When diethylzinc adsorbed on a full inhibitor layer of (dimethylamino)trimethylsilane (bound by SiMe3(NMe2) + H* → SiC3H9* + C2H7N; 2.8 per nm²), less one molecule per cell, on amorphous SiO₂ with 4.1 OH/nm² (surface cell area 1.45 nm²) is calculated with r²SCAN+rVV10 (remark: one patch of a glass that a learned potential made; the slab has a lower form), the shortest Zn–O distance between the molecule and the surface (Zn in the molecule, O in the surface) is 2.57 Å, the elevation of the precursor's Zn above the highest non-hydrogen atom of the undisturbed layer is -0.1 Å and the adsorbate net charge from Bader analysis is 0.00 e.